orthorhombic Si2Ge3C [Imm2] / HSE06 (remark: doubtful) / theoretical energy band gap: 0.26 eV
MgSe [R3m], -0.8% uniaxial strain along [1-100] / MS-PBEl / theoretical energy band gap: 3.48 eV [lab value: unstrained MgSe (zinc blende, F-43m): band gap 4.05 eV (300 K)]
Ag4Zn [Immm] / BEEF-vdW / theoretical energy band gap: 0.00 eV
L12 Mn3Ge [Pm-3m], +1.2% uniaxial strain along [001] / HSE06 / theoretical energy band gap: 0.00 eV [lab value: unstrained Mn3Ge (phase not stated): band gap 0 eV (a metal, no gap)]